zinc-blende ZnS (F-43m), -2% biaxial strain in the (001) plane | PET-OMAD-S (machine-learned potential) | elastic strain energy: 4.520 meV per atom | ⟨σ∥⟩ (tension positive): -1.925 GPa
zinc-blende CdTe (F-43m), +2.4% uniaxial strain along [110], other dimensions held | PBE+D4 | elastic strain energy: 3.189 meV per atom | uniaxial stress σ (positive in tension): 1.402 GPa
zinc-blende indium(III) phosphide, (111) biaxial strain, ε∥ = +2%, ε⊥ = 0 | GFN1-xTB (tight binding) | elastic strain energy: 9.969 meV per atom | ⟨σ∥⟩ (tension positive): 2.861 GPa
B2 PdCu (Pm-3m), -2% uniaxial strain along [110] | MEAM (force field) | elastic strain energy: 0.785 meV per atom | uniaxial stress σ (positive in tension): -0.827 GPa
half-Heusler titanium cobalt antimonide, -1.2% (001) biaxial strain | WC | elastic strain energy: 5.241 meV per atom | ⟨σ∥⟩ (tension positive): -3.985 GPa
gamma-TiCu, -3.6% (110) biaxial strain | SevenNet-0 (machine-learned potential) | elastic strain energy: 32.88 meV per atom | ⟨σ∥⟩ (tension positive): -10.97 GPa
trigonal Zn2SSe (P3m1, no. 156), (0001) biaxial strain, ε∥ = -1.5%, ε⊥ = 0 | Stillinger-Weber (force field) | elastic strain energy: 5.851 meV per atom | ⟨σ∥⟩ (tension positive): -3.136 GPa
rock-salt lead(II) selenide (Fm-3m, no. 225), -1.6% (001) biaxial strain | DFT-PBEsol | elastic strain energy: 7.302 meV per atom | ⟨σ∥⟩ (tension positive): -2.627 GPa
trigonal InAlN2 (P3m1, no. 156), (0001) biaxial strain, ε∥ = +1.6%, ε⊥ = 0 | DFT-PBEsol | elastic strain energy: 7.292 meV per atom | ⟨σ∥⟩ (tension positive): 5.555 GPa
B1 strontium sulphide, +3.6% uniaxial strain parallel to [111] | DFT (LDA) | elastic strain energy: 6.954 meV per atom | uniaxial stress σ (positive in tension): 2.648 GPa
3C-silicon carbide (F-43m, no. 216), +2.4% [110] uniaxial strain, lateral dimensions fixed | PET-MAD-S 1.6 (machine-learned potential) | elastic strain energy: 8.286 meV per atom | uniaxial stress σ (positive in tension): 10.57 GPa
zinc-blende cadmium selenide (F-43m, no. 216), +2.4% (001) biaxial strain | PBE+D3(BJ) | elastic strain energy: 3.632 meV per atom | ⟨σ∥⟩ (tension positive): 0.835 GPa
MoSi2-type OsAl2, -0.5% (110) biaxial strain | DFT (LDA) | elastic strain energy: 1.021 meV per atom | ⟨σ∥⟩ (tension positive): -2.423 GPa
stishovite (SiO2) (P42/mnm), -1% uniaxial strain along [100] | RPBE+D3 | elastic strain energy: 0.843 meV per atom | uniaxial stress σ (positive in tension): -3.004 GPa
hexagonal tantalum diboride, (11-20) biaxial strain, ε∥ = -3%, ε⊥ = 0 | PET-MAD-S 1.6 (machine-learned potential) | elastic strain energy: 34.32 meV per atom | ⟨σ∥⟩ (tension positive): -21.46 GPa
rhombohedral HfSiC2 (R3m, no. 160), (0001) biaxial strain, ε∥ = +2.4%, ε⊥ = 0 | SCAN | elastic strain energy: 17.69 meV per atom | ⟨σ∥⟩ (tension positive): 8.678 GPa
tetragonal Ge3Si (P-4m2, no. 115), (001) biaxial strain, ε∥ = +3%, ε⊥ = 0 | DFT-PBE | elastic strain energy: 18.77 meV per atom | ⟨σ∥⟩ (tension positive): 4.044 GPa
zinc aluminate spinel, +2.4% [001] uniaxial strain, lateral dimensions fixed | DFT (LDA) | elastic strain energy: 4.966 meV per atom | uniaxial stress σ (positive in tension): 7.084 GPa
NaCl-type calcium selenide, (001) biaxial strain, ε∥ = +2.4%, ε⊥ = 0 | SevenNet-0 (machine-learned potential) | elastic strain energy: 9.638 meV per atom | ⟨σ∥⟩ (tension positive): 2.276 GPa
rutile SnO2 (P42/mnm), -1% biaxial strain in the (001) plane | MACE-MPA-0+D3(BJ) (machine-learned potential) | elastic strain energy: 2.170 meV per atom | ⟨σ∥⟩ (tension positive): -2.862 GPa
sphalerite zinc(II) selenide, -1% uniaxial strain parallel to [001] | Stillinger-Weber (force field) | elastic strain energy: 0.430 meV per atom | uniaxial stress σ (positive in tension): -0.602 GPa
hexagonal SiSn (P6_3mc, no. 186), +2.25% (0001) biaxial strain | GFN1-xTB (tight binding) | elastic strain energy: 9.626 meV per atom | ⟨σ∥⟩ (tension positive): 2.363 GPa
rhombohedral MgZnO2 (R3m, no. 160), (0001) biaxial strain, ε∥ = +1.5%, ε⊥ = 0 | rigid-ion Morse (force field) | elastic strain energy: 5.031 meV per atom | ⟨σ∥⟩ (tension positive): 4.371 GPa
tetragonal ScAlN2 (P4/nmm, no. 129), +1.6% (001) biaxial strain | PET-OMat-S (machine-learned potential) | elastic strain energy: 5.713 meV per atom | ⟨σ∥⟩ (tension positive): 5.404 GPa